DFT results

At the PBEsol level, Cr₈Sn in I4/mmm, #139 shows a density of states within about 0.2 eV of the Fermi level of 1.332 states/eV per atom.
According to TM, PdCuSb4 in P4/mmm has a density of states within about 0.2 eV of the Fermi level of 0.430 states/eV per atom.
At the TM level, Heusler MnCo₂Si ((001) biaxial strain, ε = -1.2%) shows a density of states within about 0.2 eV of the Fermi level of 0.308 states/eV per atom, a mean Fermi velocity of 5.046 10⁵ m/s, a spin polarisation near the Fermi level of 100 %, a largest spin moment on one atom of 2.954 μB, an energy relative to the unstrained cell of 3.980 meV/atom and a mean in-plane stress, positive in tension of -4.231 GPa. In experiments on unstrained MnCo2Si (L21, Fm-3m), the ordered moment is 3.6 μB (for Mn).
At the r2SCAN level, Y₂V₂CSi₂ in C2/m, #12 shows a density of states within about 0.2 eV of the Fermi level of 0.614 states/eV per atom.
At the PBEsol level, Rb₂N₂F in C2/m, #12 (in the unit cell of K₂N₂F) shows a density of states within about 0.2 eV of the Fermi level of 0.400 states/eV per atom.
At the PBEsol level, La₂NiLiSn₄ in Amm2, #38 shows a density of states within about 0.2 eV of the Fermi level of 0.360 states/eV per atom.
According to PBEsol, LaNi2AsN in Cmcm (+3% shear strain between [001] and [010]) has a density of states within about 0.2 eV of the Fermi level of 0.699 states/eV per atom, an energy relative to the unstrained cell of 3.025 meV/atom and a shear stress of 2.264 GPa.
According to r2SCAN+SOC, Ce₃Ni₂B₂N₃ in I4/mmm, #139 ((001) biaxial strain, ε = +1%) has a density of states within about 0.2 eV of the Fermi level of 1.059 states/eV per atom.
According to PBEsol, VNb₃Mo₃Al in R3, #146 has a density of states within about 0.2 eV of the Fermi level of 0.698 states/eV per atom.
According to r2SCAN, Nb₂Co₃Al in Cmmm, #65 has a density of states within about 0.2 eV of the Fermi level of 0.936 states/eV per atom.
According to LDA, Y₃As₂ in R-3m, #166 has a density of states within about 0.2 eV of the Fermi level of 0.790 states/eV per atom, a shear modulus (Hill average) of 26.20 GPa, a Young's modulus (Hill average) of 69.06 GPa, an elastic constant C11 of 118.7 GPa, an elastic constant C12 of 34.09 GPa and an elastic constant C13 of 37.53 GPa.
According to HSE12s, Ir₃Co in I4/mmm, #139 (under uniaxial strain of -1% in the [001] direction) has a density of states within about 0.2 eV of the Fermi level of 0.415 states/eV per atom, a spin polarisation near the Fermi level of -1.00 % and a largest spin moment on one atom of 2.543 μB.
At the PBEsol level, BaCu2O3 in Cmmm (+0.5% biaxial strain in the (001) plane) shows a density of states within about 0.2 eV of the Fermi level of 0.307 states/eV per atom, an energy relative to the unstrained cell of 0.559 meV/atom and a mean in-plane stress, positive in tension of 1.597 GPa.
According to LDA, CrIn in Fd-3m, #227 has a density of states within about 0.2 eV of the Fermi level of 0.726 states/eV per atom, a mean Fermi velocity of 3.834 10⁵ m/s and a largest spin moment on one atom of 3.118 μB.
According to PBEsol, HfNbCSb in P-3m1, #164 has a density of states within about 0.2 eV of the Fermi level of 0.424 states/eV per atom.
According to HSE06, Mg2InN in R-3m has a density of states within about 0.2 eV of the Fermi level of 0.169 states/eV per atom, a mean Fermi velocity of 6.370 10⁵ m/s, a shear modulus (Hill average) of 34.73 GPa, a Young's modulus (Hill average) of 88.49 GPa, an elastic constant C11 of 178.7 GPa and an elastic constant C12 of 43.75 GPa.
According to r2SCAN+rVV10, InPbSb in P6₃mc, #186 has a density of states within about 0.2 eV of the Fermi level of 0.354 states/eV per atom.
According to PBEsol, HfTaAl in P6₃/mmc, #194 (in the unit cell of HfZrAl) (remark: doubtful) has a density of states within about 0.2 eV of the Fermi level of 0.469 states/eV per atom.
According to revTPSS, Ru₇Al in Fm-3m, #225 (remark: doubtful) has a density of states within about 0.2 eV of the Fermi level of 1.158 states/eV per atom.
At the HSE12s level, LiPt4PdSb in P4/mmm shows a density of states within about 0.2 eV of the Fermi level of 0.380 states/eV per atom.
According to LAK, ordered Hf₀.₂₅Ti₀.₇₅Ge in Pmmm, #47 (sheared by +3.38% between the [100] and [010] axes) has a density of states within about 0.2 eV of the Fermi level of 0.437 states/eV per atom.
According to LAK, Ca4RhAg3 in R-3m has a density of states within about 0.2 eV of the Fermi level of 0.448 states/eV per atom.
At the rVV10 level, TaNbPdS₆ in Cm, #8 shows a density of states within about 0.2 eV of the Fermi level of 0.156 states/eV per atom.
At the PBEsol level, RuRhNiCo in Cmm2, #35 shows a density of states within about 0.2 eV of the Fermi level of 1.800 states/eV per atom, a mean Fermi velocity of 2.307 10⁵ m/s, a spin polarisation near the Fermi level of -28.32 % and a largest spin moment on one atom of 1.747 μB.
According to HSE06, KFeO₃ in Pm-3m, #221 (in the unit cell of KOsO₃) has a density of states within about 0.2 eV of the Fermi level of 0.280 states/eV per atom, a spin polarisation near the Fermi level of -48.64 %, a shear modulus (Hill average) of 75.54 GPa, a Young's modulus (Hill average) of 175.5 GPa, an elastic constant C11 of 177.1 GPa and an elastic constant C44 of 80.99 GPa.
According to BEEF-vdW, ordered ZrTe₀.₅Se₀.₅ in P-6m2, #187 has a density of states within about 0.2 eV of the Fermi level of 0.386 states/eV per atom and a mean Fermi velocity of 3.374 10⁵ m/s.
At the LDA level, LiFeSe₂ in I-42d, #122 (remark: not the ground state) shows a density of states within about 0.2 eV of the Fermi level of 0.831 states/eV per atom, a spin polarisation near the Fermi level of -10.70 % and a largest spin moment on one atom of 0.773 μB.
According to PBEsol, In₄NPAs₂ in P3m1, #156 has a density of states within about 0.2 eV of the Fermi level of 0.107 states/eV per atom.
According to mTASK, gamma''-NbNi3 in I4/mmm (-2% uniaxial strain along [001]) has a density of states within about 0.2 eV of the Fermi level of 0.380 states/eV per atom and a mean Fermi velocity of 4.463 10⁵ m/s.
According to r2SCAN, In₄AlN₄Sb in R3m, #160 ((0001) biaxial strain, ε = -1%) has a density of states within about 0.2 eV of the Fermi level of 0.139 states/eV per atom, an energy relative to the unstrained cell of 2.602 meV/atom and a mean in-plane stress, positive in tension of -2.302 GPa.
According to rev-vdW-DF2, V₅Ru₃ in P4/mmm, #123 has a density of states within about 0.2 eV of the Fermi level of 1.098 states/eV per atom.
According to LDA, Ta2Cr3C2N3 in P3m1 (-2.25% biaxial strain in the (0001) plane) has a density of states within about 0.2 eV of the Fermi level of 0.242 states/eV per atom.